First-principles data

Task: estimate the r²SCAN+U result for SrMnPuO6 (P-31c, no. 163).
Answer: VBM offset between the two spin channels 0.55 eV and spin splitting between the conduction band edges 0.79 eV

Q: What does r²SCAN+rVV10 give for Na2CeScSe4 (P2/m, no. 10)?
A: The VBM offset between the two spin channels is 1.50 eV and the spin splitting between the conduction band edges is 0.06 eV.